DFT results

* cubic perovskite CsCaF3: PET-MAD-S 1.6 (machine-learned potential) volume 18.4 Å³ per atom
* trigonal HfWC (P3m1): DFT (r2SCAN) volume 14.0 Å³ per atom